We ran GGA-PBEsol on V₂NiRu₇Si₆ (space group Fmm2, No. 42) and found that its DOS near EF (about ±0.4 eV) is 0.568 states/eV per atom.
We ran GGA-PBEsol on Ta5BSn3 (space group P63/mcm) (on the lattice of Zr5BSn3) and found that its DOS near EF (about ±0.4 eV) is 0.645 states/eV per atom.
We ran r²SCAN on Mn₇Pd₉ (space group I4/mmm, No. 139) (at 9 GPa) (remark: not the ground state) and found that its DOS near EF (about ±0.4 eV) is 0.308 states/eV per atom, its spin polarization near EF is -19.88 % and its largest atomic spin magnetic moment is 4.135 μ_B.
We ran LDA on L10 MnPd and found that its DOS near EF (about ±0.4 eV) is 0.516 states/eV per atom and its largest atomic spin magnetic moment is 3.604 μ_B. Measurements on MnPd (CuAuI type, P4/mmm) find an ordered moment of 4.4 μB (for Mn, 298 K, neutron diffraction).
When Ni₉GeSb₂ (space group P4/mmm, No. 123) (uniaxial [001] strain of -2%) is calculated with GGA-PBEsol, the DOS near EF (about ±0.4 eV) is 0.688 states/eV per atom, the total energy per atom referenced to zero strain is 2.654 meV/atom and the tension-positive uniaxial stress is -3.480 GPa.
We ran GGA-PBEsol on Ca₃Ni₈In (space group R3m, No. 160) and found that its DOS near EF (about ±0.4 eV) is 0.863 states/eV per atom.
We ran HSE06 on HfVNi₄ (space group Pmmn, No. 59) (using the VMoNi₄ cell parameters) and found that its DOS near EF (about ±0.4 eV) is 0.576 states/eV per atom.
We ran GGA-PBEsol on NiPdZn₁₀ (space group Imm2, No. 44) (ε = +2.25% along [010], all other strain components zero) and found that its DOS near EF (about ±0.4 eV) is 0.289 states/eV per atom, its total energy per atom referenced to zero strain is 4.253 meV/atom and its tension-positive uniaxial stress is 4.351 GPa.
When Hf₃ZrSe₃Te₅ (space group P3m1, No. 156) (at 3 GPa) is calculated with vdW-DF-cx, the DOS near EF (about ±0.4 eV) is 0.259 states/eV per atom.
We ran GGA-PBEsol on Fe₆GaAl₅ (space group Cmmm, No. 65) (spin-unpolarized) and found that its DOS near EF (about ±0.4 eV) is 1.387 states/eV per atom and its energy relative to the ferromagnetically initialized state is 29.30 meV per Fe atom.
We ran LDA on HfZrPt12In2 (space group I4/mmm) (+4.5% biaxial strain in the (110) plane) and found that its DOS near EF (about ±0.4 eV) is 0.489 states/eV per atom.
When Pd₃Co₂ (space group Cmmm, No. 65) (parallel (FM) spin order) is calculated with HSE06, the DOS near EF (about ±0.4 eV) is 0.362 states/eV per atom, the spin polarization near EF is -40.04 % and the largest atomic spin magnetic moment is 2.299 μ_B.